Computed values

formula; case; theory; remark; result
clean monoclinic ZrO₂(001); ordered monolayer of the amine C18H39N (R-NH2 → RNH2*, R = octadecyl), coverage 2.48 molecules nm⁻², 2 per surface cell; BEEF-vdW on rev-vdW-DF2 geometries; "this kind of calculation missed its lab check; such changes were mostly too negative; the surface may rebuild to a lower form; includes a rearrangement of the surface"; change in work function on coating (the step in the vacuum level, with no band bending) -1.52 eV
bare Al(111); ordered monolayer of the thiol C12H23F3S (R-SH → RS* + ½ H2, R = 12,12,12-trifluorododecyl), 4.84 molecules per nm², 1 per cell; rev-vdW-DF2; "this kind of calculation missed its lab check; such changes were mostly too negative; a thicker slab binds a little more weakly"; change in work function on coating 0.61 eV
bare tetragonal SrTiO3(001), TiO2-ended; ordered monolayer of the thiol C6H6S (R-SH → RS* + H*, R = phenyl, H* on a surface anion), coverage 3.3 molecules nm⁻², 1 per surface cell; optB88-vdW on rev-vdW-DF2 geometries; "this kind of calculation missed its lab check; such changes were mostly too negative"; change in work function on coating (the step in the vacuum level, with no band bending) -0.01 eV
hydroxylated monoclinic HfO₂(1̄11) with 2.3 terminal and 2.3 bridging OH per nm²; ordered monolayer of the aminosilane C8H21NSi (O-H* + R-SiMe2(NMe2) → O-SiMe2R* + HNMe2, R = butyl), coverage 2.29 molecules nm⁻², 1 per surface cell; optB88-vdW on rev-vdW-DF2 geometries; "this kind of calculation missed its lab check; such changes were mostly too negative"; change in work function on coating (the step in the vacuum level, with no band bending) -0.29 eV
clean Nb(110) single-crystal surface; ordered monolayer of the phosphonic acid C6H7O3P (R-PO(OH)2 → RPO3H* + ½ H2, R = phenyl), coverage 3.72 molecules nm⁻², 2 per surface cell; optB88-vdW on rev-vdW-DF2 geometries; "this kind of calculation missed its lab check; such changes were mostly too negative; noisy by about 0.05 eV; a ring has leant over, and binds through its carbons; a proton has passed between the heads, so the equation gives their average form"; change in work function on coating -1.15 eV
unmodified NiAl (110) surface; ordered monolayer of the sulfonic acid C4H10O3S (R-SO3H → RSO3* + ½ H2, R = butyl), coverage 3.46 molecules nm⁻², 2 per surface cell; rev-vdW-DF2; "this kind of calculation missed its lab check; such changes were mostly too negative"; change in work function on coating -0.72 eV
adsorbate-free rutile-type SnO₂(110); ordered monolayer of the thiol C12H10S (R-SH → RS* + H*, R = biphenyl-4-yl, H* on a surface anion), coverage 3.11 molecules nm⁻², 2 per surface cell; optB88-vdW on rev-vdW-DF2 geometries; "this kind of calculation missed its lab check; sensitive to the slab's thickness; such changes were mostly too negative"; change in work function on coating (the step in the vacuum level, with no band bending) -1.34 eV
clean anatase TiO₂(101) surface; ordered monolayer of the thiol C6H5F9S (R-SH → RS* + H*, R = 1H,1H,2H,2H-perfluorohexyl, H* on a surface anion), coverage 2.07 molecules nm⁻², 2 per surface cell; r²SCAN+rVV10 on rev-vdW-DF2 geometries; "this kind of calculation missed its lab check; such changes were mostly too negative; protons moved, so the layer isn't quite the equation's product"; change in work function on coating (the step in the vacuum level, with no band bending) -0.75 eV